First-principles data

We ran RPBE//rev-vdW-DF2 on CH3CH2OH(ads) → CH3CH2O(ads) + H(ads) on Ru(0001) with 1.3 nm⁻² of preadsorbed 1,5-cyclooctadiene (1.59 nm² cell, cod: 1,5-cyclooctadiene) (remark: it binds differently on the clean surface; the clean surface's cell may differ in width) and found that its coverage-induced shift of the transition-state energy from its clean-surface value, both relative to the gas phase is 0.06 eV.